DFT results

* ZrTi2AgN [P4/mmm, no. 123], under uniaxial strain of +2% in the [110] direction: PET-OMAD-S (machine-learned potential) (remark: without LO-TO splitting) top zone-centre optical mode 622 1/cm
* LaAlSe2 [P21]: hybrid DFT (HSE06) (remark: without LO-TO splitting) top zone-centre optical mode 329 1/cm
* La2Ga2TeSe3 [Pm, no. 6]: PET-OMAD-S (machine-learned potential) (remark: without LO-TO splitting) top zone-centre optical mode 192 1/cm
* Nb2TiSiC4 [P3m1, no. 156], under uniaxial strain of +1.6% in the [11-20] direction: DFT (r2SCAN) (remark: without LO-TO splitting) top zone-centre optical mode 729 1/cm
* BaGe2 [P-3m1], on the lattice of BaSi2: DFT (LDA) (remark: without LO-TO splitting) top zone-centre optical mode 258 1/cm
* Hg5SSeTe3 [R3m, no. 160], under uniaxial strain of -1% in the [0001] direction: SevenNet-l3i5 (machine-learned potential) (remark: without LO-TO splitting) top zone-centre optical mode 221 1/cm
* Ca2MgBiAs [Cmc21]: PET-OMat-S (machine-learned potential) (remark: without LO-TO splitting) top zone-centre optical mode 267 1/cm
* CsRbCd2As2 [P4mm]: PET-MAD-S 1.6 (machine-learned potential) (remark: without LO-TO splitting) top zone-centre optical mode 166 1/cm
* AgBiF4 [I4_1/amd, no. 141], (001) biaxial strain, ε∥ = +2.4%, ε⊥ = 0: DFT (PBEsol) (remark: without LO-TO splitting) top zone-centre optical mode 393 1/cm
* Be2Zn3CdSe2Te4 [C2, no. 5]: DFT (PBEsol) (remark: without LO-TO splitting) top zone-centre optical mode 467 1/cm
* Zr4Si2CN [P-3m1, no. 164], (0001) biaxial strain, ε∥ = -2.25%, ε⊥ = 0: DFT (r2SCAN) (remark: without LO-TO splitting) top zone-centre optical mode 590 1/cm
* Ti2GaP [Cmcm, no. 63], fixed Zr2GaP cell: DFT (r2SCAN) (remark: without LO-TO splitting) top zone-centre optical mode 333 1/cm
* hafnium germanate [Cmmm, no. 65], (001) biaxial strain, ε∥ = +3%, ε⊥ = 0: DFT (PBEsol) (remark: without LO-TO splitting) top zone-centre optical mode 725 1/cm
* Hf3Sn [Pm-3n, no. 223]: DFT (r2SCAN) (remark: without LO-TO splitting) top zone-centre optical mode 211 1/cm
* Ag2CaSnCl6 [R3, no. 146], fixed Ag2PbSnCl6 cell: DFT (PBEsol) (remark: without LO-TO splitting) top zone-centre optical mode 220 1/cm
* Ge2BiSbSe5 [Cm, no. 8]: DFT (PBEsol) (remark: without LO-TO splitting) top zone-centre optical mode 185 1/cm